Q: What does MACE-MPA-0 (machine-learned potential) give for Ga₃NPAs (Cm)?
A: The Voigt–Reuss–Hill shear modulus is 34.73 GPa, the Young's modulus E in the Hill approximation is 89.98 GPa, the Hill-averaged Poisson ratio is 0.295, the empirically estimated Vickers hardness is 5.245 GPa, the longitudinal wave velocity of the polycrystalline aggregate is 4.927 km/s and the S-wave velocity of the polycrystalline material is 2.656 km/s.

Task: estimate the PET-OMAD-S (machine-learned potential) result for Sn₂GeSi (P3m1).
Answer: Voigt–Reuss–Hill shear modulus 26.67 GPa, Young's modulus E in the Hill approximation 68.46 GPa, elastic stiffness coefficient c11 91.00 GPa, elastic stiffness coefficient c12 38.68 GPa, elastic stiffness coefficient c13 29.46 GPa and elastic stiffness coefficient c33 97.50 GPa

Q: What does SevenNet-l3i5 (machine-learned potential) give for InGa₂PAs₂ (P3m1)?
A: The Voigt–Reuss–Hill shear modulus is 29.63 GPa, the Young's modulus E in the Hill approximation is 75.75 GPa, the elastic stiffness coefficient c11 is 100.1 GPa, the elastic stiffness coefficient c12 is 36.90 GPa, the elastic stiffness coefficient c13 is 33.24 GPa and the elastic stiffness coefficient c33 is 105.0 GPa.

Q: What does SevenNet-0+D3(BJ) (machine-learned potential) give for HfSnSi₂O₈ (I4̄m2)?
A: The Voigt–Reuss–Hill shear modulus is 95.20 GPa, the Young's modulus E in the Hill approximation is 248.1 GPa, the elastic stiffness coefficient c11 is 380.8 GPa, the elastic stiffness coefficient c12 is 68.00 GPa, the elastic stiffness coefficient c13 is 142.7 GPa and the elastic stiffness coefficient c33 is 442.8 GPa.

Q: What does PET-OMat-S (machine-learned potential) give for zinc-blende GaAs (F-43m)?
A: The Voigt–Reuss–Hill shear modulus is 38.34 GPa, the Young's modulus E in the Hill approximation is 94.53 GPa, the energy difference ΔE with respect to the wurtzite phase is -3.94 meV/atom, the Hill-averaged Poisson ratio is 0.233, the empirically estimated Vickers hardness is 5.789 GPa and the longitudinal wave velocity of the polycrystalline aggregate is 4.674 km/s.
When it is measured, the shear modulus is 47 GPa (polycrystal, 298 K), the Young's modulus is 117 GPa, the Poisson's ratio is 0.24, the Knoop hardness is 750 kgf/mm² (50 g load) and the longitudinal speed of sound is 5.2 km/s (293 K).

Task: estimate the PET-OMat-S (machine-learned potential) result for antiperovskite Sc₃InB.
Answer: Voigt–Reuss–Hill shear modulus 47.20 GPa, Young's modulus E in the Hill approximation 117.3 GPa, elastic stiffness coefficient c11 149.2 GPa, elastic stiffness coefficient c12 39.28 GPa, elastic stiffness coefficient c44 42.64 GPa and Hill-averaged Poisson ratio 0.242

Task: estimate the r2SCAN meta-GGA result for chalcopyrite ZnGeAs2 (I-42d).
Answer: Voigt–Reuss–Hill shear modulus 44.65 GPa, Young's modulus E in the Hill approximation 110.8 GPa, elastic stiffness coefficient c11 112.3 GPa, elastic stiffness coefficient c12 50.17 GPa and elastic stiffness coefficient c13 51.11 GPa

Q: What does DFT (PBEsol) give for SiGe (P3̄m1)?
A: The Voigt–Reuss–Hill shear modulus is 55.71 GPa, the Young's modulus E in the Hill approximation is 136.3 GPa, the elastic stiffness coefficient c11 is 164.2 GPa, the elastic stiffness coefficient c12 is 48.18 GPa and the elastic stiffness coefficient c13 is 33.04 GPa.

Task: estimate the SevenNet-l3i5 (machine-learned potential) result for PbTiO₂Te (P4/mmm).
Answer: Voigt–Reuss–Hill shear modulus 30.53 GPa, Young's modulus E in the Hill approximation 82.74 GPa, elastic stiffness coefficient c11 220.8 GPa, elastic stiffness coefficient c12 148.1 GPa, elastic stiffness coefficient c13 26.26 GPa and elastic stiffness coefficient c33 116.4 GPa

Task: estimate the SevenNet-l3i5 (machine-learned potential) result for Hg4MgSeTe4 (I-4).
Answer: Voigt–Reuss–Hill shear modulus 12.14 GPa, Young's modulus E in the Hill approximation 32.73 GPa, elastic stiffness coefficient c11 48.69 GPa, elastic stiffness coefficient c12 27.32 GPa, elastic stiffness coefficient c13 31.29 GPa and elastic stiffness coefficient c33 45.16 GPa

Q: What does EAM (force field) give for AlMoCo₄ (F4̄3m)?
A: The Voigt–Reuss–Hill shear modulus is 59.40 GPa, the Young's modulus E in the Hill approximation is 156.5 GPa, the elastic stiffness coefficient c11 is 203.4 GPa, the elastic stiffness coefficient c12 is 112.2 GPa and the elastic stiffness coefficient c44 is 70.88 GPa.

Q: What does MACE-MPA-0+D3(BJ) (machine-learned potential) give for GaB3N3P (Pmm2)?
A: The Voigt–Reuss–Hill shear modulus is 37.98 GPa, the Young's modulus E in the Hill approximation is 101.1 GPa and the Hill-averaged Poisson ratio is 0.331.

Q: What does MACE-MPA-0+D3(BJ) (machine-learned potential) give for Ga₂TeSe (P3̄m1)?
A: The Voigt–Reuss–Hill shear modulus is 19.19 GPa, the Young's modulus E in the Hill approximation is 47.96 GPa, the elastic stiffness coefficient c11 is 71.11 GPa, the elastic stiffness coefficient c12 is 21.24 GPa, the elastic stiffness coefficient c13 is 14.78 GPa and the elastic stiffness coefficient c33 is 49.51 GPa.

Q: What does PET-OMAD-S (machine-learned potential) give for Zn₅S₃SeTe (C222₁)?
A: The Voigt–Reuss–Hill shear modulus is 29.98 GPa, the Young's modulus E in the Hill approximation is 78.21 GPa, the ω_max(Γ) of the simulation cell is 312.0 cm⁻¹ and the energy relative to the ordered Imm2 structure is -1.431 meV/atom.

Task: estimate the DFT (PBEsol) result for Cd2SeTe (R3m).
Answer: Voigt–Reuss–Hill shear modulus 14.54 GPa, Young's modulus E in the Hill approximation 39.46 GPa, elastic stiffness coefficient c11 69.73 GPa, elastic stiffness coefficient c12 35.77 GPa and elastic stiffness coefficient c13 32.38 GPa

Task: estimate the MACE-MPA-0 (machine-learned potential) result for TiSiGeNbO₈ (I4̄m2).
Answer: Voigt–Reuss–Hill shear modulus 73.11 GPa, Young's modulus E in the Hill approximation 194.5 GPa, elastic stiffness coefficient c11 319.3 GPa, elastic stiffness coefficient c12 87.41 GPa, elastic stiffness coefficient c13 134.6 GPa and elastic stiffness coefficient c33 392.5 GPa